compound, symmetry, case, theory, remark, result
ZrTiSiGe, Pm, -, r2SCAN, -, density of states within about 0.4 eV of the Fermi level 0.369 states/eV per atom
monoclinic RhBi2, -, (001) plane strained biaxially by -3%, LDA, -, density of states within about 0.4 eV of the Fermi level 0.372 states/eV per atom
orthorhombic SbB7P8, No. 25, -, TPSS, -, density of states within about 0.4 eV of the Fermi level 0.232 states/eV per atom
SnSSe, P3m1, -, PBE+D3(BJ), -, density of states within about 0.4 eV of the Fermi level 0.396 states/eV per atom
Co3PdB2, Fmm2, spins alternating (100) planes, RPBE, -, density of states within about 0.4 eV of the Fermi level 1.194 states/eV per atom; largest spin moment on one atom 0.807 μB
Ge5Si6C5, Cm, at 4 GPa, LDA, -, density of states within about 0.4 eV of the Fermi level 0.138 states/eV per atom
trigonal TaW2SnSe3S5, No. 156, "(0001) biaxial strain, ε∥ = +2.4%, ε⊥ = 0", PBE+D3(BJ), doubtful: the result may owe much to the strain of another method's geometry, density of states within about 0.4 eV of the Fermi level 0.311 states/eV per atom
trigonal In3NAsSb, No. 156, pressure: 1 GPa, revPBE+D3(BJ), -, density of states within about 0.4 eV of the Fermi level 0.142 states/eV per atom